First-principles data

Sr₂CdP₂ [Cmc2₁, No. 36]; HSE06; calculated band gap Eg: 1.62 eV
BaPd₂S₄ [P2₁/m, No. 11]; r²SCAN+rVV10; crystallographic density Dx: 5.17 g/cc; energy relative to competing phases: -19 meV atom⁻¹; crystal binding energy relative to isolated atoms: 4.36 eV/atom